Simulation summary

1. ordered HfGe0.5Si0.5O4 (space group P2/m, #10): MACE-MPA-0 (machine-learned potential) (remark: without LO-TO splitting) highest-frequency Γ mode without LO–TO splitting 827 cm^-1